Task: estimate the r²SCAN result for HoNi2Si2 in I4/mmm (remark: metallic, and in good metals electrons carry most of the heat).
Answer: electronic thermal conductivity by Wiedemann Franz at 300 K 44 W/(m K), bulk over shear modulus 1.92, longitudinal sound speed 5.74 km/s, transverse sound speed 3.18 km/s, mean sound speed 3.54 km/s, Debye temperature 432 K and minimum lattice thermal conductivity 1.1 W/(m K)

Q: What does r²SCAN give for Ti9Ga2Al in P4/mmm?
A: The electrons per atom (filled shells, Ti 3d) is 2.9, the band centre from the Fermi level (filled shells, Ti 3d) is -1.30 eV, the electrons per atom (filled shells, Ga 4s) is 1.2, the band centre from the Fermi level (filled shells, Ga 4s) is -7.07 eV, the electrons per atom (filled shells, Ga 4p) is 2.7 and the band centre from the Fermi level (filled shells, Ga 4p) is -2.64 eV.

Q: What does HSE06 give for CsRbTlBi in Imm2?
A: The calculated least direct gap is 0.87 eV and the calculated band gap with spin-orbit coupling is 0.00 eV.

Task: estimate the r²SCAN result for PdSnSb in F-43m.
Answer: mean Bader charge (Pd) -0.60 e, mean Bader charge (Sn) 0.51 e and mean Bader charge (Sb) 0.10 e

Q: What does r²SCAN give for K₄NaNp₃O₁₂ in Im-3m, No. 229?
A: The energy of formation is -2.72 eV/atom.

Q: What does r²SCAN give for Ti3AlC2 in P63/mmc?
A: The mean Bader basin volume (Ti) is 9.2 Å³, the mean Bader basin volume (Al) is 22.6 Å³ and the mean Bader basin volume (C) is 12.8 Å³.

Q: What does r²SCAN+rVV10 shifted to the HSE06 gap give for C13H9ClFNO in Cc?
A: The refractive index at long wavelengths is 1.77, the electronic permittivity is 3.15, the refractive index at 589 nm is 1.82, the birefringence at long wavelengths is 0.168, the birefringence at 589 nm is 0.193 and the Abbe number is 22.

Task: estimate the r²SCAN result for ScNbAl2 in P4/mmm.
Answer: unscreened plasma energy of free electrons 4.84 eV, lowest plasmon 16.27 eV, plasmonic quality −ε1/ε2 at 633 nm 0.07, sunlight absorbed by an opaque piece 42 %, daylight through a 10 nm film 30 % and width of hyperbolic range 0.00 eV

Task: estimate the r²SCAN result for Ba₂PdZn₃Ge₄ in P-4m2, No. 115.
Answer: mean Bader charge (Ba) 1.24 e, mean Bader charge (Pd) -0.58 e, mean Bader charge (Zn) 0.06 e and mean Bader charge (Ge) -0.52 e

Q: What does r²SCAN give for Ba₂MgZn₄Ga₃ in P-4m2, No. 115?
A: The states at the Fermi level is 0.44 per eV per atom.

Q: What does r²SCAN give for CaFeRhP₂ in I-4m2, No. 119?
A: The energy of formation is -0.89 eV/atom.

Task: estimate the HSE06 result for TbCuW₂O₈ in P-1, No. 2 (remark: 4f levels left out).
Answer: calculated band gap 2.76 eV

Task: estimate the r²SCAN result for CuAu₅Ga₂ in Pbam, No. 55.
Answer: permittivity at 633 nm (ε1) -16 and permittivity at 633 nm (ε2) 20

Task: estimate the r²SCAN result for Cr₂N in I4₁/amd, No. 141.
Answer: mean spins with what they induce (Cr) 2.82 μB

Q: What does r²SCAN give for Ca2Pt4GaAl3 in P-4m2?
A: The states at the Fermi level is 0.52 per eV per atom.

Task: estimate the r²SCAN result for Na₂Cr₃Te₂Se₄ in C2/m, No. 12.
Answer: states at the Fermi level per eV per atom of its element (Cr 3d) 0.17, states at the Fermi level per eV per atom of its element (Te 5s) 0.002, states at the Fermi level per eV per atom of its element (Te 5p) 0.53 and states at the Fermi level per eV per atom of its element (Se 4p) 0.28